Simulation summary

r2SCAN+U gives monoclinic Ba1 Fe2 O8 P2 (P2$_1$/c, no. 14) a volume of 13.2 Å³ per atom.
DFT (r2SCAN) gives tetragonal Ni1 Rh14 (P4$_2$/mnm, no. 136) a volume of 14.1 Å³ per atom.